Crystal  Symmetry  Method  Result
AlOs₂W  Fm3̄m, no. 225  r2SCAN  net magnetic moment 0.00 μB/atom
HfAuGa  F-43m  r2SCAN  computed band gap 0.70 eV